First-principles data

Task: estimate the HISS result for an O2_i molecule in a-In-Ga-Zn-O at an In:Ga:Zn atomic ratio of 4:1:1 (void-adjacent site average) (remark: a learned potential made the glass; not checked against measurements, and a related check on crystals missed).
Answer: correlation energy U 0.32 eV

Task: estimate the TASK result for interstitial H near the interface of amorphous SiO2 on amorphous InGaZnO4 (0.3 Å into the amorphous SiO2 from interface 2, bonded to 1 O at charge +1, bonded to 1 In + 1 Zn at charge -1) (remark: one site in one model; the H stays a proton, with its electrons on the stack's own atoms; a charge may be bound only by the small cell; its depth differs with its charge; the same calculation in HSE06 missed its lab check).
Answer: effective correlation energy U (negative for negative-U behavior), charge state 0 -1.31 eV

Task: estimate the TASK result for a threefold-coordinated Al with a dangling bond (bonded to three N) near Si3N4/Al0.25Ga0.75N interfaces on polar Al0.25Ga0.75N faces (cation-polar (0001) Al0.25Ga0.75N/Si3N4 interface #1, site 0.7 Å into Al0.25Ga0.75N) (remark: one site in one model; the same calculation in HSE06 failed its lab check on Si and SiC).
Answer: effective correlation energy U (negative for negative-U behavior), charge state 0 1.10 eV

Q: What does DD-PBE0 give for a hole-induced peroxide defect in amorphous Ga2O3 (self-trapped holes, net charge +2) (on atoms at most a few Å from an O site at the VB maximum, starting Ga–O bond distances 1.80/1.87/2.13 Å) (remark: a learned potential made the glass; not checked against measurements, and a related check on crystals missed; a single hole may be bound too weakly; one site in one model)?
A: The correlation energy U is -1.22 eV.

Task: estimate the r²SCAN result for an O vacancy near the interface of HfO2/SiO2 on Si0.75Ge0.25(001) strained to Si (0.1 Å into the amorphous SiO2 from interface 1, the upper (001) face of Si0.75Ge0.25 against SiO2, at a site bonded to 2 Si) (remark: one site in one model; the same calculation in HSE06 missed its lab check).
Answer: effective correlation energy U (negative for negative-U behavior), charge state -1 -1.48 eV

Task: estimate the HSE result for a Si dangling bond (backed by three Si, a centre of the Pb family) near the interface of SiO2 on Si(001) under 1.5% biaxial compression (0.9 Å from interface 1 on the Si side) (remark: one site in one model; this method failed its lab check).
Answer: effective correlation energy U (negative for negative-U behavior), charge state 0 0.80 eV

Task: estimate the HSE06 (relaxed in HSE06) result for a-InGaZnO (In:Ga:Zn = 2:2:1) with one O atom replaced by N (avg. over sites) (remark: a learned potential made the glass; not checked against measurements, and a related check on crystals missed).
Answer: correlation energy U 0.17 eV

Task: estimate the HSE result for a near-interface hydrogen interstitial in Al2O3/4H-SiC(0001) (3.7 Å into the amorphous Al2O3 from interface 1, the Si face, (0001), of 4H-SiC against Al2O3, bonded to 1 O at charge +1, bonded to 2 Al at charge -1) (remark: one site in one model; its depth differs with its charge; this method missed its lab check).
Answer: effective correlation energy U (negative for negative-U behavior), charge state 0 -3.61 eV

Task: estimate the HSE result for self-trapped holes (a peroxide at charge +2) in amorphous In-Ga-Zn oxide (In:Ga:Zn = 3:1:1) (on atoms within a few Å of an O site at the top of the valence band, originally bonded to Zn at 1.93 Å, In at 2.15 Å, In at 2.22 Å, In at 2.26 Å) (remark: a learned potential made the glass; not checked against measurements, and a related check on crystals missed; a single hole may be bound too weakly; one site in one model; includes a lasting rearrangement of the glass).
Answer: correlation energy U -1.18 eV

Q: What does r²SCAN give for N on O's site in amorphous InGaZnO4 of low density (5.53 g/cm³) (at an O site originally bonded to Zn at 1.84 Å, Zn at 1.87 Å, In at 2.11 Å) (remark: a learned potential made the glass; not checked against measurements, and a related check on crystals missed; a single hole may be bound too weakly; one site in one model; may include the glass's own relaxation)?
A: The correlation energy U is 0.23 eV.

Task: estimate the HISS result for a C dangling bond on a top-layer C_Si antisite back-bonded to three C atoms near the polar-face SiO2/4H-SiC interface (model 4) (1.1 Å into the 4H-SiC from its (0001) silicon-face interface with SiO2 (interface 1)) (remark: one site in one model; the same calculation in HSE06 failed its lab check).
Answer: effective correlation energy U (negative for negative-U behavior), charge state 0 2.29 eV

Task: estimate the HSE result for H interstitial defect in the vicinity of the orthorhombic Hf0.5Zr0.5O2(100)/a-SiO2 interface (4.1 Å into the orthorhombic Hf0.5Zr0.5O2 from interface 2, bonded to 1 O at charge +1, bonded to 1 Hf + 2 Zr at charge -1) (remark: one site in one model; the H stays a proton, with its electrons on the stack's own atoms; its depth differs with its charge; this method missed its lab check).
Answer: effective correlation energy U (negative for negative-U behavior), charge state 0 -3.24 eV